Calculations on a Pca2_1 Hf₀.₅Zr₀.₅O₂ (111) slab in vacuum (2 cation layers) (polar axis c, Hf and Zr in alternate planes, with 1 × (OH⁻ added on the positive face and H⁺ added on the negative face) per 45 Å² cell) with PBEsol on r2SCAN+rVV10 geometries (remark: not checked against measurements; sensitive to the arrangement of H) yield a vacuum level at the polarization's positive face minus that at its negative face of 0.37 eV.